DFT-LDA run on HfNb5Mn4Ru2 (Imm2, No. 44), middle pair (remark: doubtful: it includes the strain energy of another functional's geometry) finished: pair binding energy (negative = bound) = -0.261 eV
r2SCAN meta-GGA run on Ir3Co (P-6m2), (11-20) surface, 5.4 Å film finished: theoretical E_gap = 0.00 eV
HSE06 hybrid DFT run on Mg7Zn (P3m1), neutral Mg vacancy (site 3 of 3), 72-atom cell finished: electronic density of states near the Fermi level (within about 0.4 eV) = 0.311 states/eV per atom
HISS run on double perovskite Ba2TmNbO6, Cs atom occupying a Ba lattice site (CsBa), 1 in 8 (remark: doubtful: the cells may be in different spin or electronic states, so their differences needn't come from the stated change) finished: electronic density of states near the Fermi level (within about 0.4 eV) = 0.279 states/eV per atom
r2SCAN meta-GGA run on Ag2PbMnCl6 (R-3, No. 148) finished: a = 6.772 Å, lattice constant c = 19.66 Å
PET-OMAD-S+D3(BJ) (machine-learned potential) run on HfI3 (P-31m, No. 162), neutral native I interstitial (I(i)), 24-atom cell, I-rich finished: formation energy E_f = 1.21 eV
PBEsol+D3(BJ) run on CuGe2As3(010) slab (Cc, No. 9), 17.8 Å film (remark: doubtful: it includes the strain energy of another functional's geometry) finished: surface energy = 1.10 J/m^2
rVV10 run on YInSe3 (P3m1, No. 156), two-dimensional crystal, 2 layers (remark: doubtful) finished: work function Φ = 6.81 eV
r2SCAN meta-GGA run on rock-salt ScSe (Fm-3m, No. 225), Te atom occupying a Se lattice site (TeSe), 1 in 16 finished: a = 5.492 Å, avg. dopant–NN distance (6 neighbors) = 2.899 Å, volume change per atom = 1.664 %
AM05 run on PdNiZn5 (P4/mmm, No. 123), Pt atom occupying a Ni lattice site (PtNi), 1 in 4 (remark: doubtful: it includes the strain energy of another functional's geometry) finished: substitution energy = -0.57 eV
r2SCAN meta-GGA run on SrGa2Se2Te2 (Cccm, No. 66), neutral Sr-on-Te antisite (SrTe), 28-atom cell, from the pure elements (remark: doubtful: it includes the strain energy of another functional's geometry) finished: formation energy E_f = 1.01 eV
rVV10 run on NbW3Se7Te (P3m1, No. 156), P atom occupying a Se lattice site (PSe) (site 4 of 7), 1 in 21 finished: substitution energy = 1.28 eV